With r²SCAN on r²SCAN+rVV10 geometries, we obtain for a vacuum-separated Hf₀.₅Zr₀.₅O₂ (001) slab containing 12 cation planes and constructed from the non-centrosymmetric orthorhombic structure (space group Pca2_1) (polar c axis, layer-by-layer Hf/Zr ordering, OH⁻ and H⁺ adsorbed on the positive and negative faces respectively, each at 1 per 26 Å²) (remark: not checked against measurements; rough, as the bare film leaves this phase) an adsorption energy ΔE_ads of H₂O on the bare slab, normalized per pair of surface charges added (negative if stabilizing) of -1.412 eV.

With r²SCAN+rVV10, we obtain for a slab model of the tetragonal HfO₂ (110) surface (P42/nmc, free-standing, 6 cation layers) (indices for (a, b, c) = (3.6, 3.6, 5.2) Å, 3 H₂O(ads) per 26 Å² on each side) (remark: this method missed its lab check; the bare film was held to its symmetry) an average adsorption energy E_ads per H₂O molecule, referenced to the clean slab (negative if favourable) of -1.583 eV.

With r²SCAN on r²SCAN+rVV10 geometries, we obtain for a vacuum-separated ZrO₂ (101) slab containing 8 cation planes and constructed from the non-centrosymmetric orthorhombic structure (space group Pca2_1) (polar along c, each face carrying 5 H₂O per 37 Å² surface cell) (remark: the same calculation in r2SCAN+rVV10 missed its lab check; includes the effect of the field from its faces' net charge; it may have no barrier to the lower form; only metastable) an average adsorption energy E_ads per H₂O molecule, referenced to the clean slab (negative if favourable) of -1.130 eV.